1. GaS (P6₃mc, No. 186), two-dimensional crystal, 2 layers thick: RPBE+D3 ionization potential 5.67 eV; vs observed: GaS (P63/mmc): ionisation energy = 6.5 eV
2. Na₂Au₃(100) (Immm, No. 71), thickness t = 9.5 Å: LDA work function Φ 4.23 eV
3. WVO₄(100) (Cmmm, No. 65), thickness t = 13.3 Å: RPBE work function Φ 4.49 eV
4. In₂GaAl₃P₆ (Cm, No. 8): rev-vdW-DF2 (remark: doubtful) electron band mass 0.33 m_e
5. ordered PbSe₀.₃₇₅S₀.₁₂₅Te₀.₅ (R3̄m, No. 166): r2SCAN+rVV10 (remark: doubtful: it includes the strain energy of another functional's geometry) mixing energy relative to Pb₂SeTe and Pb₂STe in the R3̄m structure 1.942 meV per atom
6. ordered Sb₂S₀.₅SeTe₁.₅ (Cm, No. 8), two-dimensional crystal, 3 layers thick: PET-OMat-S+D3(BJ) (machine-learned potential) cleavage energy E_cl 0.43 J m⁻²
7. Ag₂S (Cmcm, No. 63), point defect Agᵢ⁰, in-plane strain: -1% biaxial, plane: (001), cell size: 24 atoms, μ_S at the S-rich limit: r2SCAN+rVV10 (remark: doubtful: it includes the strain energy of another functional's geometry) formation energy 1.18 eV
8. hexagonal NbSi₂(0001), thickness t = 4.4 Å: r2SCAN surface formation energy 2.24 J m⁻²
9. Li₉Bi₂Sb (Immm, No. 71): PBEsol E_form -0.60 eV atom⁻¹
10. PbSi₂C₃ (P6₃mc, No. 186), point defect V_C⁰ (next to 4 Si), 36-atom supercell, elemental reference states: r2SCAN (remark: doubtful: it includes the strain energy of another functional's geometry) formation energy 4.00 eV
11. Cs₂NaSbCl₆ (P4/mmm, No. 123): PBEsol lattice parameter a 7.588 Å, lattice constant c 5.336 Å, volumetric mass density 3.369 g/cm³, average distance from each atom to its closest neighbor 2.852 Å, average distance d_avg from Na to the 6 nearest atoms 2.740 Å
12. ordered Cs₀.₅Rb₀.₅H (R3̄m, No. 166): revTPSS electron band mass 0.49 m_e